Calculated properties

gaseous Ti(GeH3)Cl3, name: trichloro(germyl)titanium
functional: G0W0@ωB97X-D3(BJ)//ωB97X-D3(BJ)
remark: not checked against measurements
BE of occupied level 7 (levels counted from the highest, degeneracies grouped): 13.9 eV
BE of occupied level 8 (levels counted from the highest, degeneracies grouped): 18.4 eV
BE of occupied level 9 (levels counted from the highest, degeneracies grouped): 24.8 eV

near-interface Ge dangling bond with three Ge back-bonds at GeO$_{2}$/Ge(001), 1.5 Å into the Ge from interface 2, total charge 0, reaction: Ge• + H2O → Ge-OH + H
functional: r2SCAN + harmonic transition-state theory
remark: one path at one site in one model; more than one step, with one saddle converged; only H's modes are counted; no tunnelling; not checked against measurements
H/D KIE for the forward step at 125 °C: 8.9
H/D KIE for the forward step at 400 °C: 3.4

alpha-quartz SiO$_{2}$, substitutional fluorine impurity at the oxygen site paired with an oxygen-site vacancy, net spin 0 μB at charge +3 and 1 μB at charge +2, in a metastable form at charge +2
functional: r2SCAN meta-GGA
remark: one charge is never the lowest (negative U); the pair isn't bound at some charges; an unsure charge correction; one vibration describes it poorly; such barriers missed their lab check, and real ones can be far lower
E$_{b}$,p (classical, CC diagram, q = +2 before capture): 0.00 eV

amorphous In-Ga oxide (In:Ga = 1:5), O atom (bonded to 3 Ga; 2.66 Å from the defect) at interstitial H (charge -1; as H on metal; nearest metals Ga at 1.6 Å, Ga at 2.3 Å, Ga at 2.4 Å, Ga at 2.9 Å and In at 3.2 Å)
functional: HSE06 on r2SCAN geometries
remark: such values missed their lab check; a learned potential made the glass; usually not the lowest form at this charge
¹⁷O quadrupole coupling constant (C_Q): 7.40 MHz

initially bare RuAl(110), after adsorbing 12.0 O per nm², 1.00 nm² cell
functional: RPBE//r2SCAN+rVV10
remark: a rebuilt layer, which a real surface needn't reach; r2SCAN+rVV10 missed its lab check on level shifts; r2SCAN+rVV10's magnetism here may be an artefact
ΔΦ relative to the unmodified surface: 0.47 eV

AlN(0001), with OH on three in four of the top Al atoms and H2O on the rest, C atom (in C2H8N, which has no bond to the surface; bonded to 3 H and N; one of 2 alike) of reacted HNMe2 (turned into C2H8N (with H from the slab, with no bond to the surface)), coverage 1.00 per nm²
functional: r2SCAN ΔSCF on r2SCAN+rVV10 geometries
remark: its lab check passed, but had no case like this; the slab has an unscreened polarization field; the surface is metastable, as it has a lower form; the slab's own field lowers the top's lines by roughly 0.55 eV against the substrate's; other products may be lower
BE(C 1s) relative to E$_{vac}$ of the surface prior to adsorption (single-line experimental calibration): 291.72 eV

thermal ALD of W on W(110) using WCl$_{5}$ and (CH$_{3}$)$_{3}$CNH$_{2}$, doses: 10 Pa for 2 s then 100 Pa for 10 s, with 5 s purges
functional: a mean-field microkinetic model on r2SCAN+rVV10//rev-vdW-DF2 (worse than guessing on published processes)
remark: this model missed its lab check; no growth of W, with solid WCl2 favoured; that may be false, as this functional puts deposition too far uphill
net GPC (W, 300 °C): 0.00 atoms/nm²

α-Al$_{2}$O$_{3}$ in R$\bar{3}$c, rhombohedral, substitutional palladium impurity at the aluminum site, charge -1, spin 1, about C3 symmetry, nucleus: O with 4 Al at 1.85 to 1.99 Å, 4.77 Å from the atom with the most spin, mean of 3 alike
functional: r2SCAN on HSE06 geometries
¹⁷O NQCC: 2.67 MHz
Voronoi spin population of the atom: 0.006 electrons

SiH3CH3 adsorbed on Si-terminated C54-TiSi2(111) precovered with 5.9 I per nm², 1.36 nm² cell
functional: rev-vdW-DF2
remark: the layer has a lower arrangement that the search missed
d(C–H) in the adsorbate: 1.10 Å
d(C–Si) in the adsorbate: 1.88 Å
longest Si-H bond length in the adsorbate: 1.50 Å

reaction Rh(acac)3* → Rh(acac)2* + acac* on Al/Rh-terminated RhAl(110), acac: acetylacetonate
functional: rev-vdW-DF2
remark: this method puts whole depositions too far uphill
surface reaction energy ΔE, each adsorbate in its own cell: -1.96 eV

hydroxylated monoclinic HfO2(001), with 7.6 bridging OH per nm², C atom (in C4HF6; bonded to 2 F and C) of reacted hexafluorobutadiene (turned into C4HF6 (with H from the slab, on Hf and O)), coverage 0.95 per nm²
functional: PBEsol ΔSCF on r2SCAN+rVV10 geometries
remark: its lab check passed, but had no case like this; other products may be lower; less sure, as electrons probably drifted into a level that the hole pulls down
BE(C 1s) relative to E$_{vac}$ of the surface prior to adsorption (single-line experimental calibration): 295.22 eV

interstitial H near the interface of pseudomorphic Si on Si0.75Ge0.25(001), 2.7 Å into the Si0.75Ge0.25 from interface 1, bonded to 2 Si at charge +1, bonded to 1 Si at charge -1
functional: HSE06 hybrid DFT
remark: one site in one model
net magnetic moment (spin only) in charge state -1: 0.00 μB
d$_{min}$ of the H atom (bond to Si, q = -1): 1.683 Å
q$_{IAO}$(H), charge state -1: -0.24 e

V_O near the interface of orthorhombic Hf$_{0.5}$Zr$_{0.5}$O$_{2}$ with its (100) face on amorphous SiO$_{2}$, 1.8 Å into the orthorhombic Hf0.5Zr0.5O2 from interface 2
functional: TASK
remark: one site in one model; shallow levels aren't counted
thermodynamically stable charge state at E$_{F}$ = E$_{VBM}$ of orthorhombic Hf$_{0.5}$Zr$_{0.5}$O$_{2}$: 2 e
lowest-formation-energy charge state at the CBM of orthorhombic Hf$_{0.5}$Zr$_{0.5}$O$_{2}$: -2 e

zinc-blende ZnS in F-43m, Gd on Zn's site
functional: HSE06 + a hydrogenic model with r2SCAN's band mass
remark: the host's gap may be too narrow; this method missed its lab check; 4f levels left out
(+1/0) CTL above the VBM: 3.34 eV
(+1/0) CTL below the CBM: 0.04 eV

single titanium adatom on a free-standing 2H-WS$_{2}$ monolayer compressed biaxially by 2%
functional: r2SCAN+rVV10
q at E$_{F}$ = E$_{VBM}$ + E$_{g}$/2: 1 e

clean (100) surface of NiO, etch step SF4(g) → F (on 1 Ni) + SF3 (on 2 Ni and 1 O), with the surface's Ni-O parted (SF4 breaking its S-F bond), 1.38 nm² cell
functional: r2SCAN+rVV10
remark: no Hubbard U; the saddle covers only a later part of the step
fluorine-sulfur distance in the transition-state geometry, for the bond that breaks: 2.51 Å
ω$_{imag}$ at the TS, lower bound on its absolute value: 151 cm⁻¹